Calculated properties

Cu2Ga2Mn4N [P4/mmm]; DFT (r2SCAN); nearest neighbours (Mn–N) 1.95 Å; nearest neighbours (Cu–Ga) 2.60 Å
Ca3Mg4Pt4 [Immm]; DFT (r2SCAN); mean Bader charge (Ca) 1.39 e; mean Bader charge (Mg) 1.49 e; mean Bader charge (Pt) -2.53 e